formula	system	theory	remark	ΔH(298 K) relative to separated reactants [kJ/mol]
reactant complex for gas-phase abstraction from RhCl(CO)2 by GeH3 to give Rh(CO)2 and GeH3Cl	spin doublet	PBE0-D3(BJ)//ωB97X-D3(BJ)	not checked against measurements	-147.5
the reactant complex of the gas-phase abstraction Ti(CH3)2Cp2 + CH3 → Ti(CH2)(CH3)Cp2 + CH4	doublet	PBE0-D3(BJ)//ωB97X-D3(BJ)	not checked against measurements	-4.6